[r2SCAN meta-GGA] BeMg2SeTe2 (Imm2), -2.4% biaxial strain in the (010) plane: lowest photon energy hν with α ≥ 10 μm⁻¹ = 4.072 eV, reflectance R at λ = 589 nm = 18.97 %, refractive index at 589 nm = 2.543, extinction coefficient at 589 nm = 0.003, refractive index at 193 nm = 1.973, extinction coefficient at 193 nm = 2.442
[DFT (PBEsol)] bismuth lanthanum aluminum oxide Bi2LaAlO6 (R3, #146): lowest photon energy hν with α ≥ 10 μm⁻¹ = 2.967 eV, reflectance R at λ = 589 nm = 22.12 %, refractive index at 589 nm = 2.776, extinction coefficient at 589 nm = 0.000, refractive index at 193 nm = 1.948, extinction coefficient at 193 nm = 1.596
[r2SCAN meta-GGA] lithium aluminum selenide LiAlSe2 (Pmm2, #25): lowest photon energy hν with α ≥ 10 μm⁻¹ = 4.505 eV, reflectance R at λ = 589 nm = 15.80 %, refractive index at 589 nm = 2.319, extinction coefficient at 589 nm = 0.000, refractive index at 193 nm = 2.442, extinction coefficient at 193 nm = 1.611
[HSE06 hybrid DFT] BaBiSe2F (P4/nmm): lowest photon energy hν with α ≥ 10 μm⁻¹ = 1.403 eV, reflectance R at λ = 589 nm = 47.96 %, refractive index at 589 nm = 4.248, extinction coefficient at 589 nm = 2.261, refractive index at 193 nm = 1.856, extinction coefficient at 193 nm = 0.971
[DFT (PBEsol)] MgGeP2 (I-42d): lowest photon energy hν with α ≥ 10 μm⁻¹ = 2.133 eV, reflectance R at λ = 589 nm = 40.44 %, refractive index at 589 nm = 4.463, extinction coefficient at 589 nm = 0.360, refractive index at 193 nm = 1.521, extinction coefficient at 193 nm = 2.555
[DFT-LDA] Li2Ge2Te3 (C2/m): lowest photon energy hν with α ≥ 10 μm⁻¹ = 1.121 eV, reflectance R at λ = 589 nm = 50.46 %, refractive index at 589 nm = 3.332, extinction coefficient at 589 nm = 2.853, refractive index at 193 nm = 1.449, extinction coefficient at 193 nm = 1.800
[r2SCANh] wadsleyite (Mg2SiO4) (Imma), at 20 GPa: lowest photon energy hν with α ≥ 10 μm⁻¹ = 8.801 eV, reflectance R at λ = 589 nm = 5.775 %, refractive index at 589 nm = 1.633, extinction coefficient at 589 nm = 0.000, refractive index at 193 nm = 1.756, extinction coefficient at 193 nm = 0.000 [lab value: Mg2SiO4 (β, Imma) at ambient pressure: refractive index 1.702 (polycrystal, at 589 nm, mean index, very fine-grained pseudo-isotropic sample)]
[mBJ] YGeTaO6 (P312): lowest photon energy hν with α ≥ 10 μm⁻¹ = 5.562 eV, reflectance R at λ = 589 nm = 9.922 %, refractive index at 589 nm = 1.920, extinction coefficient at 589 nm = 0.000, refractive index at 193 nm = 2.162, extinction coefficient at 193 nm = 0.913
[HSE12] aluminum gallium oxide Al3GaO4 (C2, #5), (001) biaxial strain, ε = +1%: lowest photon energy hν with α ≥ 10 μm⁻¹ = 4.014 eV, reflectance R at λ = 589 nm = 11.00 %, refractive index at 589 nm = 1.993, extinction coefficient at 589 nm = 0.000, refractive index at 193 nm = 1.895, extinction coefficient at 193 nm = 0.780
[r2SCAN meta-GGA] Ba3ZnSe4 (R-3c), +1.6% uniaxial strain along [0001], other dimensions held: lowest photon energy hν with α ≥ 10 μm⁻¹ = 3.356 eV, reflectance R at λ = 589 nm = 18.39 %, refractive index at 589 nm = 2.502, extinction coefficient at 589 nm = 0.000, refractive index at 193 nm = 2.002, extinction coefficient at 193 nm = 2.019
[rev-vdW-DF2] BiLi2SbS2Cl4 (Amm2, #38): lowest photon energy hν with α ≥ 10 μm⁻¹ = 2.898 eV, reflectance R at λ = 589 nm = 24.64 %, refractive index at 589 nm = 2.971, extinction coefficient at 589 nm = 0.031, refractive index at 193 nm = 0.851, extinction coefficient at 193 nm = 1.441
[DFT (PBEsol)] GaCdSiN3 (Cc, #9): lowest photon energy hν with α ≥ 10 μm⁻¹ = 3.501 eV, reflectance R at λ = 589 nm = 19.55 %, refractive index at 589 nm = 2.585, extinction coefficient at 589 nm = 0.000, refractive index at 193 nm = 2.548, extinction coefficient at 193 nm = 1.209
[DFT (PBEsol)] AgLiSiSSe2 (P2_1, #4): lowest photon energy hν with α ≥ 10 μm⁻¹ = 2.311 eV, reflectance R at λ = 589 nm = 28.71 %, refractive index at 589 nm = 3.303, extinction coefficient at 589 nm = 0.135, refractive index at 193 nm = 2.289, extinction coefficient at 193 nm = 1.660
[CAM-B3LYP] AgLiTl2Br2Cl2 (Pmm2, #25): lowest photon energy hν with α ≥ 10 μm⁻¹ = 6.829 eV, reflectance R at λ = 589 nm = 9.726 %, refractive index at 589 nm = 1.906, extinction coefficient at 589 nm = 0.000, refractive index at 193 nm = 2.441, extinction coefficient at 193 nm = 0.018
[r2SCAN meta-GGA] AlKSiO4 (I-4, #82): lowest photon energy hν with α ≥ 10 μm⁻¹ = 7.349 eV, reflectance R at λ = 589 nm = 4.261 %, refractive index at 589 nm = 1.520, extinction coefficient at 589 nm = 0.000, refractive index at 193 nm = 1.708, extinction coefficient at 193 nm = 0.004 [lab value: AlKSiO4 (kaliophilite): refractive index 1.532 (at 589 nm)]
[PBE0] Rb2GeBr3Cl2I (P1, #1): lowest photon energy hν with α ≥ 10 μm⁻¹ = 1.950 eV, reflectance R at λ = 589 nm = 19.23 %, refractive index at 589 nm = 2.283, extinction coefficient at 589 nm = 0.727, refractive index at 193 nm = 2.639, extinction coefficient at 193 nm = 0.901
[HSE06 hybrid DFT] TiK2Br4I2 (C2/m, #12), at 6 GPa: lowest photon energy hν with α ≥ 10 μm⁻¹ = 2.248 eV, reflectance R at λ = 589 nm = 24.11 %, refractive index at 589 nm = 2.923, extinction coefficient at 589 nm = 0.133, refractive index at 193 nm = 2.003, extinction coefficient at 193 nm = 0.400
[DFT (PBEsol)] cadmium hafnium tin oxide Cd4Hf3SnO12 (P-1, #2), +3% strain along [001], no Poisson relaxation: lowest photon energy hν with α ≥ 10 μm⁻¹ = 3.435 eV, reflectance R at λ = 589 nm = 17.63 %, refractive index at 589 nm = 2.447, extinction coefficient at 589 nm = 0.010, refractive index at 193 nm = 2.241, extinction coefficient at 193 nm = 1.478
[r2SCAN meta-GGA] Cu2SO3 (P21/c), -0.8% biaxial strain in the (010) plane: lowest photon energy hν with α ≥ 10 μm⁻¹ = 2.481 eV, reflectance R at λ = 589 nm = 21.15 %, refractive index at 589 nm = 2.690, extinction coefficient at 589 nm = 0.175, refractive index at 193 nm = 1.768, extinction coefficient at 193 nm = 0.809
[r2SCAN meta-GGA] MgCdTe2 (Amm2), +1% uniaxial strain along [010]: lowest photon energy hν with α ≥ 10 μm⁻¹ = 2.859 eV, reflectance R at λ = 589 nm = 23.11 %, refractive index at 589 nm = 2.843, extinction coefficient at 589 nm = 0.150, refractive index at 193 nm = 1.704, extinction coefficient at 193 nm = 2.490
[TASK] lead sulfide PbS3 (P2_1/m, #11), at 1.5 GPa: lowest photon energy hν with α ≥ 10 μm⁻¹ = 1.208 eV, reflectance R at λ = 589 nm = 38.87 %, refractive index at 589 nm = 3.316, extinction coefficient at 589 nm = 1.752, refractive index at 193 nm = 1.960, extinction coefficient at 193 nm = 1.594
[HSE06 hybrid DFT] scandium aluminum niobium oxide Sc2AlNbO7 (C2/m, #12), C2/m ordering, 0% unlike pairs: lowest photon energy hν with α ≥ 10 μm⁻¹ = 5.652 eV, reflectance R at λ = 589 nm = 10.14 %, refractive index at 589 nm = 1.935, extinction coefficient at 589 nm = 0.000, refractive index at 193 nm = 2.545, extinction coefficient at 193 nm = 0.550
[M11] Zn5HgS5Se (P3m1, #156), -2.4% strain along [0001], no Poisson relaxation: lowest photon energy hν with α ≥ 10 μm⁻¹ = 7.011 eV, reflectance R at λ = 589 nm = 10.69 %, refractive index at 589 nm = 1.971, extinction coefficient at 589 nm = 0.000, refractive index at 193 nm = 2.281, extinction coefficient at 193 nm = 0.000
[HSE06 hybrid DFT] sodium aluminum tungsten oxide NaAlW2O8 (P-3m1, #164), using the InAlW2O8 cell parameters: lowest photon energy hν with α ≥ 10 μm⁻¹ = 6.429 eV, reflectance R at λ = 589 nm = 6.868 %, refractive index at 589 nm = 1.710, extinction coefficient at 589 nm = 0.000, refractive index at 193 nm = 2.543, extinction coefficient at 193 nm = 0.123 [lab value: unstrained NaAlW2O8 (orthorhombic): refractive index 1.702 (at 589 nm, greatest principal value)]
[HSE06+D3(BJ)] KAs4N3O6 (P6/mmm, #191): lowest photon energy hν with α ≥ 10 μm⁻¹ = 4.979 eV, reflectance R at λ = 589 nm = 10.05 %, refractive index at 589 nm = 1.928, extinction coefficient at 589 nm = 0.000, refractive index at 193 nm = 2.349, extinction coefficient at 193 nm = 0.999
[vdW-DF-cx] In3GaAl2As6 (Cm), +2.4% biaxial strain in the (001) plane: lowest photon energy hν with α ≥ 10 μm⁻¹ = 1.559 eV, reflectance R at λ = 589 nm = 42.53 %, refractive index at 589 nm = 4.010, extinction coefficient at 589 nm = 1.676, refractive index at 193 nm = 0.954, extinction coefficient at 193 nm = 2.337
[HSE06 hybrid DFT] Cu2BeGeS4 (I-4, #82), (001) biaxial strain, ε = -1%: lowest photon energy hν with α ≥ 10 μm⁻¹ = 3.140 eV, reflectance R at λ = 589 nm = 20.57 %, refractive index at 589 nm = 2.660, extinction coefficient at 589 nm = 0.000, refractive index at 193 nm = 2.954, extinction coefficient at 193 nm = 1.313
[GW (G0W0@HSE06)] HfGeO4 (C2/m, #12), using the TiGeO4 cell parameters: lowest photon energy hν with α ≥ 10 μm⁻¹ = 7.413 eV, reflectance R at λ = 589 nm = 8.921 %, refractive index at 589 nm = 1.852, extinction coefficient at 589 nm = 0.000, refractive index at 193 nm = 2.104, extinction coefficient at 193 nm = 0.000
[evGW0@r2SCAN] magnesium cadmium zinc selenide MgCdZnSe3 (P6_3mc, #186), at 6 GPa: lowest photon energy hν with α ≥ 10 μm⁻¹ = 4.156 eV, reflectance R at λ = 589 nm = 16.56 %, refractive index at 589 nm = 2.372, extinction coefficient at 589 nm = 0.000, refractive index at 193 nm = 2.779, extinction coefficient at 193 nm = 1.532
[DFT (PBEsol)] magnesium tin sulfide MgSnS2 (P4/nmm, #129), using the MgSnSe2 cell parameters (remark: doubtful): lowest photon energy hν with α ≥ 10 μm⁻¹ = 1.299 eV, extinction coefficient at 589 nm = 0.942
[DFT (PBEsol)] CuSrSeF (P4/nmm, #129): lowest photon energy hν with α ≥ 10 μm⁻¹ = 2.538 eV, reflectance R at λ = 589 nm = 24.79 %, refractive index at 589 nm = 2.957, extinction coefficient at 589 nm = 0.266, refractive index at 193 nm = 2.382, extinction coefficient at 193 nm = 2.191
[MS1] Al3In3Sb2As4 (P3m1, #156): lowest photon energy hν with α ≥ 10 μm⁻¹ = 2.070 eV, reflectance R at λ = 589 nm = 36.77 %, refractive index at 589 nm = 4.011, extinction coefficient at 589 nm = 0.510, refractive index at 193 nm = 1.058, extinction coefficient at 193 nm = 2.392